First-principles data

In-Ga-Zn oxide (amorphous, 4:1:1 metal atomic ratio), Zn atom (bonded to 4 O at 1.95 to 2.05 Å), quenched sample no. 3, free of defects | LAK on r²SCAN geometries (remark: such values missed their lab check; a learned potential made the glass) | C_Q(⁶⁷Zn): 10.2 MHz
low-density amorphous InGaZnO₄ (4.75 g/cm³), Zn atom (bonded to 4 O; to 3 O without the defect; 2.55 Å from the defect) at interstitial H (charge -1; as a hydroxyl; nearest metals Ga at 2.4 Å, Zn at 2.6 Å, In at 2.8 Å, Zn at 3.3 Å and Zn at 3.4 Å) | HSE06 on r²SCAN geometries (remark: such values missed their lab check; a learned potential made the glass; metals trap two of the electrons, and in HSE06 such forms are almost never as stable as charge +1; includes a lasting rearrangement of the glass) | C_Q(⁶⁷Zn): -41.5 MHz